Calculated properties

| formula | space group | theory | average electron effective mass [m₀] |
|---|---|---|---|
| orthorhombic Ba2B2O5 | Immm | r²SCAN | 0.58 |
| rhombohedral InGaAsP | R3m | r²SCAN+rVV10 | 0.08 |
| cubic chromium tantalum fluoride CrTaF6 | Fm-3m | r²SCAN+U | 5.20 |
| monoclinic silver cadmium bromide AgCdBr3 | P21/m | r²SCAN+rVV10 | 0.26 |
| monoclinic C12H16Br2 | P21/c | r²SCAN+rVV10 | 0.83 |
| orthorhombic C5H5NO2 | P212121 | r²SCAN+rVV10 | 5.00 |
| monoclinic C12H16N2O6S2 | P21/c | r²SCAN+rVV10 | 2.70 |
| tetragonal GdDyCu2O2S2 | P4mm | r²SCAN | 0.38 |